Calculated properties

## low-density a-InGaZnO4 (ρ = 5.53 g/cm³), O atom (of a hydroxyl; neighbours In at 2.13 Å (which has 5 O), In at 2.16 Å (6 O); H at 0.982 Å; 0.98 Å from the defect) at interstitial H (charge -1; as a hydroxyl; nearest metals Zn at 2.3 Å, In at 2.5 Å, In at 2.6 Å, In at 3.0 Å and Ga at 3.5 Å)
r2SCAN ΔSCF results
remark: a learned potential made the glass; metals trap two of the electrons, and in HSE06 such forms are almost never as stable as charge +1; includes a lasting rearrangement of the glass; without the cell's charged background, about 0.2 eV higher per unit of positive charge
O 1s BE shift vs. mean O BE of the defect-free film: 0.48 eV